DFT results

Zr2BN (Cmcm); r²SCAN; V/N: 12.9 Å³/atom
Cu7Ag (Fm-3m); PBEsol; theoretical electronic band gap: 0.00 eV
C4H4Cl2 (P-1), at 3 GPa; rSCAN; theoretical lowest direct band-gap energy E_dir: 2.535 eV
CsRb2ReO4 (P-42c); PBEsol; configurational energy (I-4 ordering taken as zero): 2.837 meV atom⁻¹
Hf3NbSe7Te (P3m1); HSE06; D(E) averaged from about 0.4 eV below to about 0.4 eV above E_F: 0.206 states/eV per atom
Pt3CuZn4 (Cmcm); r²SCAN; V/N: 13.9 Å³/atom
BaMgAgGa (R3m), +2.4% uniaxial strain along [0001]; PBEsol; D(E) averaged from about 0.2 eV below to about 0.2 eV above E_F: 0.637 states/eV per atom; average v_F: 3.657 10⁵ m/s; applied uniaxial stress (σ > 0 for tension): 1.072 GPa
ZrMoGe4 (F222); PBEsol; V/N: 16.3 Å³/atom